First-principles data

With r2SCAN+rVV10, we obtain for Rb3DyCl6 (space group P2_1/c) a first-neighbor distance r(Dy–Cl) of 2.63 Å and a first-neighbor distance r(Rb–Cl) of 3.16 Å. With r2SCAN+rVV10, we obtain for KLiCa2Cl6 (space group R3) a first-neighbor distance r(Li–Cl) of 2.64 Å, a first-neighbor distance r(Ca–Cl) of 2.69 Å and a first-neighbor distance r(K–Cl) of 2.96 Å. Calculations on Ag3BeF5 (space group I4/mcm) with r2SCAN meta-GGA yield a first-neighbor distance r(Be–F) of 1.55 Å and a first-neighbor distance r(Ag–F) of 2.38 Å. With r2SCAN meta-GGA, we obtain for Zr3IrPtAuZn3 (space group P-6) a first-neighbor distance r(Au–Zn) of 2.62 Å, a first-neighbor distance r(Pt–Zn) of 2.67 Å, a first-neighbor distance r(Ir–Zn) of 2.68 Å and a first-neighbor distance r(Zr–Ir) of 2.76 Å. With r2SCAN+rVV10, we obtain for Mg3In4Bi5 (space group C2/m) a first-neighbor distance r(Mg–Bi) of 2.77 Å, a first-neighbor distance r(In–Bi) of 3.07 Å and a first-neighbor distance r(Mg–In) of 3.17 Å. With r2SCAN meta-GGA, we obtain for Ba3CuSb2O9 (space group C2/m) a first-neighbor distance r(Sb–O) of 1.94 Å, a first-neighbor distance r(Cu–O) of 1.97 Å and a first-neighbor distance r(Ba–O) of 2.82 Å. Calculations on Hf6WSb2 (space group P-62m) with r2SCAN meta-GGA yield a first-neighbor distance r(Hf–W) of 2.69 Å and a first-neighbor distance r(Hf–Sb) of 2.96 Å. With r2SCAN meta-GGA, we obtain for Ba2PdPtGa6 (space group R-3m) a first-neighbor distance r(Pd–Ga) of 2.46 Å, a first-neighbor distance r(Pt–Ga) of 2.58 Å and a first-neighbor distance r(Ba–Ga) of 3.54 Å. With r2SCAN+rVV10, we obtain for CaMg2At6 (space group C2/m) a first-neighbor distance r(Mg–At) of 3.03 Å and a first-neighbor distance r(Ca–At) of 3.18 Å. Calculations on Zr2PtAl3 (space group R-3m) with r2SCAN meta-GGA yield a first-neighbor distance r(Pt–Al) of 2.61 Å and a first-neighbor distance r(Zr–Al) of 3.05 Å. With r2SCAN+U, we obtain for Cu3B7O13Br (space group F-43c) a first-neighbor distance r(B–O) of 1.43 Å, a first-neighbor distance r(Cu–O) of 2.00 Å and a first-neighbor distance r(Cu–Br) of 2.99 Å. Calculations on Ca3Rh6Ge5 (space group Pmmn) with r2SCAN meta-GGA yield a first-neighbor distance r(Rh–Ge) of 2.39 Å, a first-neighbor distance r(Ca–Ge) of 2.95 Å and a first-neighbor distance r(Ca–Rh) of 3.03 Å. With r2SCAN+U, we obtain for CaCd2NpO6 (space group R3) a first-neighbor distance r(Np–O) of 2.07 Å, a first-neighbor distance r(Cd–O) of 2.22 Å and a first-neighbor distance r(Ca–O) of 2.29 Å. Calculations on Ti3Sb2(PO4)6 (space group R3) with r2SCAN meta-GGA yield a first-neighbor distance r(P–O) of 1.49 Å, a first-neighbor distance r(Ti–O) of 1.80 Å and a first-neighbor distance r(Sb–O) of 1.98 Å. With r2SCAN meta-GGA, we obtain for CeScO3Cl (space group C2/m) a first-neighbor distance r(Sc–O) of 2.04 Å, a first-neighbor distance r(Ce–O) of 2.09 Å and a first-neighbor distance r(Ce–Cl) of 2.94 Å. Calculations on C17H8Fe2O5 (space group P-1) with r2SCAN+rVV10 yield a first-neighbor distance r(H–C) of 1.08 Å, a first-neighbor distance r(C–O) of 1.15 Å, a NN C–C separation of 1.37 Å and a first-neighbor distance r(Fe–C) of 1.72 Å.